First-principles data

Within DFT-r2SCAN, the Crᵢ-Ga_Si associate in c-Si (global-minimum configuration found for each charge state) is found to have a transition level above valence band (+1/0) of 0.11 eV, a pressure coefficient of the transition level's height above the valence band (+1/0) of -1 meV/GPa and a pressure coefficient of the transition level's depth below the conduction band (+1/0) of -17 meV/GPa.
an interstitial Y atom in fluorinated silicate glass (SiOF) containing 7% F (ensemble mean over amorphous models, lowest-energy site in each) was studied in DFT-r2SCAN (remark: not checked against measurements; the glass is a bond-switching model; charge or spin leaves the guest in some cells), where its transition level above valence band (+1/0) equals 5.11 eV.
Within DD-r2SCAN, the V_O-P_Si associate in zircon-type ZrSiO₄ (global-minimum configuration found for each charge state) (remark: not checked against measurements) is found to have a transition level above valence band (+1/0) of 6.20 eV, a pressure coefficient of the transition level's height above the valence band (+1/0) of 19 meV/GPa and a pressure coefficient of the transition level's depth below the conduction band (+1/0) of 8 meV/GPa.
Sn_Bi in BiSbTe₃ [P2/m] (chemically ordered alloy) was studied in r2SCAN+rVV10 with HSE06 band edges + a hydrogenic model with r2SCAN's band mass (remark: an unsure finite-size correction; spin-orbit coupling matters here, and is left out; this method missed its lab check), where its transition level above valence band (0/-1) equals 0.00 eV and its transition level below conduction band (0/-1) equals 0.60 eV.